Simulation summary

r²SCAN-D4//ωB97X-D3(BJ) predicts that the gas-phase dissociation SnH3(OSiMe3) → SnH3 + OSiMe3 (remark: not checked against measurements) has a bond dissociation energy at 0 K of 3.82 eV.
LDA on r²SCAN geometries predicts that the I3 (T2) stacking fault on (0001) in Zn (space group P63/mmc) (remark: not checked against measurements) has a fault energy of 113 mJ/m².
r²SCAN+rVV10 predicts that the removal of one surface atom as H2O(g) on hydroxylated bixbyite Y2O3(111), with 3.1 bridging OH per nm², after adsorbing 1.0 HF per nm² (1.94 nm² cell) (remark: not checked against measurements; an upper bound) has a removal energy (at the easiest site found, with any ligands taken from the surface) of 1.73 eV.
rev-vdW-DF2//r²SCAN+rVV10 predicts that the removal of one surface atom as SF4(g) on F/ML-MoS₂ at 2.9 F per nm² (periodic surface cell, 1.40 nm² in area) (remark: not checked against measurements; a rebuilt layer, which a real surface needn't reach; an upper bound; its electronic state is in doubt) has a removal energy (at the easiest site found, with any ligands taken from the surface) of 7.84 eV.
r²SCAN+rVV10 predicts that a single Co adatom on the Ru_0.75Ta_0.25 top layer of Ru(0001) (remark: the added element's arrangement is assumed) has a distance to the nearest Ru atom (at its lowest site) of 2.42 Å, a height above the clean surface's outermost atom (at its lowest site) of 1.72 Å, a Bader charge (at its lowest site) of 0.19 e and a magnitude of its Hirshfeld spin moment (at its lowest site) of 2.31 μB.
ωB97M-V//r²SCAN+rVV10 predicts that an inhibitor layer of 1,2,4-triazole (bound by triazole + OH* → C2H2N3* + H2O) on amorphous Al₂O₃ surface bearing 7.2 OH groups per nm² (1.11 nm² of surface per supercell) (remark: r2SCAN+rVV10 missed its lab check on layers' densities and losses; another form might fill its gaps; one patch of a glass that a learned potential made; sensitive to the site; some protons have moved; the slab has a lower form) has a saturation coverage (until sites run out or further molecules gain over 0.6 eV less than the first) of 2.7 molecules per nm².
r²SCAN+rVV10 gives tetragonal (P42/nmc) ZrO2 with Ti on 12.5% of the cation sites (clamped to the polar phase's (001) plane at -2% biaxial strain, in its own lowest orientation, one quasi-random Zr28Ti4O64 cell) a mean Born effective charge of Ti of 5.37 e, a mean Born effective charge of Zr of 5.49 e and a mean Born effective charge of O of -2.74 e.
binary-encounter-Bethe (BEB) theory on Hartree-Fock orbitals with an ωB97M-V threshold predicts that gaseous VS2 (name: vanadium disulfide) (remark: not checked against measurements; its ionization threshold is unsure; Hartree-Fock's electronic state may differ from DFT's) has an electron-impact ionization rate coefficient (Maxwellian electrons, kT = 2 eV) of 4.6e-16 m³/s, an electron-impact ionization rate coefficient (Maxwellian electrons, kT = 3 eV) of 3.4e-15 m³/s, an electron-impact ionization rate coefficient (Maxwellian electrons, kT = 5 eV) of 2e-14 m³/s and an electron-impact ionization rate coefficient (Maxwellian electrons, kT = 10 eV) of 8.9e-14 m³/s.
rev-vdW-DF2 on r²SCAN+rVV10 geometries predicts that isolated Y atom on a suspended pristine InSe monolayer (remark: the same calculation in r2SCAN+rVV10 missed its lab check; may not be converged; a lower state that displaces an atom of the sheet isn't counted) has a binding energy (at its deepest site, against the free atom, positive if bound) of 4.45 eV.
RPBE-D3//r²SCAN+rVV10 predicts that aniline adsorbed on amorphous HfO2 with 6.7 OH per nm² (non-dissociative adsorption, θ = 0.84 nm⁻²) (remark: not checked against measurements; one small patch, and a learned potential made the glass) has an adsorption energy (negative if bound) of -1.23 eV.
PBEsol ΔSCF on HSE06 geometries gives a Ga atom (bonded to 4 As at 2.45 to 2.47 Å; 9.0 Å into the GaAs from the interface) in a stack of Al₂O₃ on the Ga-terminated (001) face of GaAs (remark: atoms' shifts narrowly missed their lab check; one small model of the interface) a core-level Ga 2p binding-energy shift (relative to the mean line inside the GaAs) of 0.01 eV, an initial-state part of the Ga 2p shift (relative to the mean line inside the GaAs) of 0.01 eV and a final-state (screening) part of the Ga 2p shift (relative to the mean line inside the GaAs) of 0.00 eV.
PBEsol gives substitutional O (O_Si) in the off-centre configuration in Mo₃Si (space group Pm3̄n) (remark: not checked against measurements) a formation energy relative to that of O's most stable site (extreme Mo-rich limit, where a native defect costs no energy) of 0.00 eV, a formation energy relative to that of O's most stable site (extreme Si-rich limit, where a native defect costs no energy) of 2.84 eV and a formation energy relative to that of O's most stable site (chemical potentials midway between their two extremes) of 1.05 eV.